First-principles data

With r2SCAN+U, we obtain for monoclinic ferric arsenate a net moment of 0.00 μB per atom.
Calculations on Sr8AgN4 (R-3m) with r2SCAN+rVV10 yield a density of 3.88 g/cm³, an energy above competing phases of 26 meV/atom, a cohesive energy of 3.56 eV/atom and a states at Fermi level of 0.22 per eV per atom.
Calculations on BiCuO2 (P21/m) with DFT-HSE06 yield a computed least direct gap of 2.18 eV.
With DFT-HSE06, we obtain for Mg₂O₄Pt (P4₃22, #95) a computed band gap of 3.73 eV.
With DFT-r2SCAN, we obtain for LaPdSn₃ (Cmmm, #65) a net moment of 0.00 μB per atom.
Calculations on Ir₂Mg (Cmcm, #63) with r2SCAN+rVV10 yield a spin polarisation of the current, negative for the minority spin of 0.00 %, a root-mean-square Fermi velocity of 2.82 10⁵ m/s, a lowest plasma frequency of any direction of 2.80 eV, a resistivity times mean free path of 11.3 10⁻¹⁶ Ω m², a resistivity times mean free path, along the best axis of 9.2 10⁻¹⁶ Ω m² and a resistivity times mean free path, along the worst axis of 18.8 10⁻¹⁶ Ω m².
With r2SCAN+rVV10, we obtain for the (101) surface plane of LiNSr (P4₂/mmc, #131) (remark: may be polar) a surface energy of 0.95 J/m².
With r2SCAN+rVV10, we obtain for HMgNa₃O₈P₂ (P-1, #2) a density of 2.95 g/cm³, an energy above competing phases of -13 meV/atom and a cohesive energy of 4.97 eV/atom.